Computed values

When the (010) surface of Sc2IrCoGa4 (Amm2) (6.1 Å film) is calculated with hybrid DFT (HSE06), the density of states within about 0.2 eV of the Fermi level is 0.570 states/eV per atom.

We ran vdW-DF2 on a neutral Se vacancy in CaYSeS (R3m) (28-atom host supercell) and found that its density of states within about 0.4 eV of the Fermi level is 0.406 states/eV per atom.

We ran DFT-PBEsol on a Ce dopant on a Mo site in 2H-MoS2 (on 1 of 8 sublattice sites) and found that its net spin moment of the cell is 0.000 μB and its largest spin moment on one atom is 0.000 μB.

When a neutral Sb-on-In antisite defect (site 3 of 5) in In5GaP4Sb2 (P3m1) (36-atom host supercell) is calculated with DFT (r2SCAN), the mean outward shift of the defect site's first shell of neighbours is 0.130 Å and the largest shift of a host atom is 0.337 Å.

When Nb3Ru (Cmcm) is calculated with PET-OMAD-S (machine-learned potential), the formation energy is -0.18 eV per atom.

Experiment gives GaSe (phase not stated) an electron affinity of 3.35 eV. We ran PBEsol+D3(BJ) on a sheet of GaSe (C2/m) (1 layer) and found that its electron affinity is 3.40 eV.

We ran hybrid DFT (HSE06) on the (110) surface of HgF2 (Fm-3m) (21.5 Å thick film) and found that its surface energy is 0.40 J/m².

When a Cu dopant on a Ni site in TiRh2Ni (P4/mmm) (on 1 of 8 sublattice sites) is calculated with SevenNet-0 (machine-learned potential), the substitution energy is 0.04 eV.

We ran LDA (VWN) on Ti4Mo2CoNi (I4/mmm) and found that its density of states within about 0.4 eV of the Fermi level is 0.942 states/eV per atom.

We ran DFT (r2SCAN) on H6CoN2Cl2 (Imma) and found that its largest spin moment on one atom is 2.505 μB.

We ran DFT (r2SCAN) on the (100) surface of RuPdGeSi (Pmn2_1) (9.4 Å thick film) and found that its work function is 4.66 eV.

When a neutral In-on-Pt antisite defect (8-fold site) in BaPt4In6 (P-6m2) (33-atom host supercell, chemical potentials taken from the elemental phases) is calculated with SOGGA (remark: doubtful: it includes the strain energy of another functional's geometry), the formation energy is 0.75 eV.